Calculated properties

* CaCu5Si2 (Immm): r2SCAN unscreened Drude plasma energy 5.81 eV, lowest bare plasma energy over all polarisations 5.45 eV, lowest bulk plasmon energy 15.48 eV, plasmonic figure of merit −ε′/ε″ at 633 nm 0.88, solar absorptance α$_s$ (opaque) 33 %, visible light transmittance of a 10 nm film 41 %